Computed values

We ran r²SCAN+rVV10 on the reaction O-Hf(C5H5)(NMe2)2* + H2S → O-Hf(C5H5)(NMe2)(SH)* + HNMe2 (co-reactant's ligand exchange; following O-H* + HfCp(NMe2)3 → O-Hf(C5H5)(NMe2)2* + HNMe2; the grafted Hf is bonded to one O of the surface) on α-cristobalite SiO2(101) with 4.9 single silanols per nm² (1.63 nm² cell) and found that its length of the newly formed Hf-S bond in the product is 2.45 Å.